DFT results

DFT (PBE) run on ordered Sc0.75Al0.25N in C2/m finished: Sc–neighbour distance averaged over the 6 closest atoms = 2.229 angstrom
DFT (PBEsol) run on Sc2InN3 in P2_1/m finished: Sc–neighbour distance averaged over the 6 closest atoms = 2.240 angstrom
DFT (PBEsol) run on ScGa2In3N6 in C2/m finished: Sc–neighbour distance averaged over the 6 closest atoms = 2.240 angstrom, Ga–neighbour distance averaged over the 6 closest atoms = 2.168 angstrom
DFT (PBEsol) run on Y2ScAlGa4N8 in C2/m finished: Sc–neighbour distance averaged over the 6 closest atoms = 2.248 angstrom, Al–neighbour distance averaged over the 6 closest atoms = 2.113 angstrom
DFT (PBE) run on Sc5InN6 in C2/m finished: Sc–neighbour distance averaged over the 6 closest atoms = 2.265 angstrom
DFT (PBEsol) run on B-type Sc2O3 finished: Sc–neighbour distance averaged over the 6 closest atoms = 2.139 angstrom
DFT (PBE) run on Sc2GeSiO7 in Cm finished: Sc–neighbour distance averaged over the 6 closest atoms = 2.146 angstrom
DFT (r2SCAN) run on YScAl4N6 in Cm finished: Sc–neighbour distance averaged over the 6 closest atoms = 2.187 angstrom, Al–neighbour distance averaged over the 6 closest atoms = 2.129 angstrom
DFT-LDA run on thortveitite (Sc2Si2O7) finished: Sc–neighbour distance averaged over the 6 closest atoms = 2.097 angstrom
DFT (PBE) run on ordered YSc1.5In0.5N3 in Cm finished: Sc–neighbour distance averaged over the 6 closest atoms = 2.303 angstrom, Y–neighbour distance averaged over the 6 closest atoms = 2.380 angstrom
DFT (PBE) run on ZnScGaO4 in Imma finished: Sc–neighbour distance averaged over the 6 closest atoms = 2.106 angstrom
DFT (PBEsol) run on ordered Mg0.5Zn0.5ScAlO4 in Imm2 finished: Sc–neighbour distance averaged over the 6 closest atoms = 2.078 angstrom
DFT (r2SCAN) run on ordered Sc1.5In1.5YN4 in Pm finished: Sc–neighbour distance averaged over the 6 closest atoms = 2.314 angstrom, In–neighbour distance averaged over the 6 closest atoms = 2.333 angstrom
DFT-LDA run on Sc3In3AlGaN8 in Cm finished: Sc–neighbour distance averaged over the 6 closest atoms = 2.215 angstrom
DFT (PBE) run on YSc2Al3N6 in Cm finished: Sc–neighbour distance averaged over the 6 closest atoms = 2.243 angstrom, Al–neighbour distance averaged over the 6 closest atoms = 2.205 angstrom
DFT (PBEsol) run on Y3ScGaInN6 in Cm finished: Sc–neighbour distance averaged over the 6 closest atoms = 2.287 angstrom, Ga–neighbour distance averaged over the 6 closest atoms = 2.246 angstrom
DFT (r2SCAN) run on YSc4AlN6 in C2/m finished: Sc–neighbour distance averaged over the 6 closest atoms = 2.262 angstrom, Al–neighbour distance averaged over the 6 closest atoms = 2.202 angstrom
DFT (PBEsol) run on ScAlO3 in C2/m finished: Sc–neighbour distance averaged over the 6 closest atoms = 2.112 angstrom
DFT (PBE) run on ScGa2Al3N6 in C2/m finished: Sc–neighbour distance averaged over the 6 closest atoms = 2.192 angstrom, Ga–neighbour distance averaged over the 6 closest atoms = 2.141 angstrom
DFT (PBEsol) run on HfSc2N3 in Immm finished: Sc–neighbour distance averaged over the 6 closest atoms = 2.245 angstrom
DFT (PBEsol) run on In2Ga4ScAlO12 in P1 finished: Sc–neighbour distance averaged over the 6 closest atoms = 2.118 angstrom
DFT (PBEsol) run on ordered Sc0.6Ga0.2Al0.2N in Cm finished: Sc–neighbour distance averaged over the 6 closest atoms = 2.205 angstrom
DFT (PBE) run on YScGaAlN4 in P2/m finished: Sc–neighbour distance averaged over the 6 closest atoms = 2.231 angstrom, Ga–neighbour distance averaged over the 6 closest atoms = 2.352 angstrom